First-principles data

- Li2Mg2P3O9N in P2_13, N vacancy (V(N)): r²SCAN with HSE06 band edges zero-phonon line for hole capture in charge state 0 4.55 eV, lattice relaxation energy for hole capture by the 0 charge state 2.75 eV, average phonon energy for hole capture in charge state 0 48 meV, classical energy barrier for hole capture by multiphonon emission at charge 0 0.30 eV, free-to-bound emission peak (radiative hole capture, initial q = 0) 1.80 eV, emission bandwidth at 300 K for hole capture by a center of charge 0 1.00 eV
- Al4GeO8 in C2/m: r²SCAN with HSE06 band edges (remark: only lower bounds) p-type doping limit above the VBM 1.79 eV
- zircon-type hafnium orthosilicate in I4_1/amd, F hopping between interstitial positions, charge state +1: HSE06 energy barrier for migration along [1 0 0] 2.27 eV
- C15 HfNi2 in Fd-3m, (111) surface, ending in half a plane of Hf over Ni and, on the other side, ending in half a plane of Hf over 3 Ni: r2SCAN mean surface excess energy per unit area 2.39 J/m2, mean tensile surface stress τ (in-plane average) 3.0 N/m